DFT results

amorphous InGaZnO4 (cooled at 270 K/ps), In atom (with a share of the trapped electrons; neighbours O at 2.10, 2.20, 2.36 and 2.37 Å; nearest metal Ga at 2.64 Å; 2.53 Å from the defect) at interstitial H (charge -1; as a hydroxyl; nearest metals Zn at 2.4 Å, Zn at 2.4 Å, In at 2.5 Å, Ga at 2.6 Å and In at 2.6 Å)
functional: r²SCAN
remark: a learned potential made the glass; metals trap two of the electrons, and in HSE06 such forms are almost never as stable as charge +1
change in atomic-sphere s occupancy Δn_s (same atom, with the defect minus without): 0.16